DFT results

| crystal | symmetry | case | theory | remark | result | expt. |
|---|---|---|---|---|---|---|
| L10 NiFe | P4/mmm | - | SevenNet-l3i5 (machine-learned potential) | - | energy of formation -0.10 eV/atom | - |
| Zr5In | Cmmm | - | r²SCAN | - | density of states within about 0.2 eV of the Fermi level 1.113 states/eV per atom | - |
| Sc2PdCu2 | I4/mmm | - | HSE | - | energy of formation -0.57 eV/atom | - |
| Ir2InB | Cmcm | - | GGA-PBEsol | - | energy of formation -0.18 eV/atom | - |
| Nb2W5 | R-3m | +1% biaxial strain in the (11-20) plane | r²SCAN | - | volume 16.6 Å³/atom | - |
| ZrSnPt2Se8 | P1 | (001) biaxial strain, ε = +1% | rev-vdW-DF2 | - | energy relative to the unstrained cell 1.041 meV/atom; mean in-plane stress, positive in tension 0.796 GPa | - |
| Sn2Si5C6Ge | R3m | at 5 GPa | r²SCAN | - | change in volume -2.940 % | - |
| rock-salt PbS | - | - | AM05 | doubtful: the result may owe much to the strain of another method's geometry | theoretical smallest direct gap 0.408 eV | smallest direct gap 0.41 eV (rocksalt, 300 K) |
| Ga5Al2P4Sb3 | R3m | - | MACE-MPA-0 (machine-learned potential) | - | energy of formation -0.25 eV/atom | - |
| TiNbC2 | P4/mmm | - | LDA+SOC | - | theoretical band gap 0.00 eV | - |
| ScAlO3 | P2_1/m | - | GGA-PBEsol | - | theoretical smallest direct gap 5.072 eV | - |
| BaSrPt2Pb6 | Amm2 | at the lattice parameters of BaSrPt2Sn6 | HSEsol | - | density of states within about 0.2 eV of the Fermi level 0.334 states/eV per atom | - |